monoclinic CdZnW$_2$O$_8$ (#3)
functional: PBEsol
remark: without LO-TO splitting
top optical phonon: 876 cm-1

orthorhombic TiTaC$_2$ (#59)
functional: r2SCAN
remark: without LO-TO splitting
top optical phonon: 672 cm-1

Li4SrSe2Cl2 (P4/mmm)
functional: PBEsol
density: 2.722 g/cm³
mean distance to the nearest neighbour: 2.565 Å
lattice constant a: 4.355 Å
lattice constant c: 11.07 Å
mean distance from the Cl site to its first shell of neighbours: 2.824 Å

hexagonal ordered Hf$_{0.5}$Zr$_{0.5}$N (#187)
functional: SevenNet-0 (machine-learned potential)
elastic constant C44: 100.2 GPa
Poisson's ratio (Hill average): 0.320
longitudinal speed of sound in a polycrystal: 6.211 km/s
transverse speed of sound in a polycrystal: 3.196 km/s
elastic Debye temperature: 465.7 K

tetragonal TaVSe$_5$ (#107), at 8 gigapascals
functional: PBEsol
volume: 22.0 Å³/atom

cubic tellurium (#221), (001) biaxial strain, ε = +1%
functional: PET-MAD-S 1.6 (machine-learned potential)
energy relative to the unstrained cell: 1.981 meV/atom
mean in-plane stress, positive in tension: 0.950 GPa

monoclinic TaWC (#12), (001) biaxial strain, ε = -2.4%
functional: MACE-MPA-0 (machine-learned potential)
volume: 12.8 Å³/atom

cubic ZrIr$_4$Zn (#216)
functional: SevenNet-l3i5 (machine-learned potential)
volume: 16.8 Å³/atom

orthorhombic PbH$_4$ (#63)
functional: LDA
volume: 10.7 Å³/atom

trigonal GaAlAsSb (#156), (0001) biaxial strain, ε = -1%
functional: HSE06
calculated band gap: 1.19 eV

monoclinic BaPbTi$_2$O$_6$ (#6)
functional: PBE
hole mass (harmonic mean over directions): 0.606 m_e

rhombohedral Sn$_2$Ge$_3$Se$_3$Te$_2$ (#160), under uniaxial strain of -1.2% in the [010] direction
functional: PBEsol
energy relative to the unstrained cell: 0.795 meV/atom
uniaxial stress, positive in tension: -0.803 GPa